First-principles data

compound & case & theory & remark & d_TS(Hf–F) of the bond formed in the reaction [Å] & d_TS(N–Ti) of the bond formed in the reaction [Å] & d_TS(Hf–N) of the bond cleaved in the reaction [Å] & lower limit of the transition-state imaginary frequency [cm-1] & ZPE(TS) − ZPE(separated reactants) [eV] \\
\hline
TiN(111) fully covered by F atoms sitting where the next N layer would be & reaction F* + Hf(NMe2)4 → NMe2* + HfF(NMe2)3 (Hf(NMe2)4 = tetrakis(dimethylamido)hafnium), 0.93 nm² cell & r²SCAN+rVV10 & crowded by its periodic images; the saddle may be that of another motion & 2.01 & 2.06 & 3.30 & 23 & 0.12 \\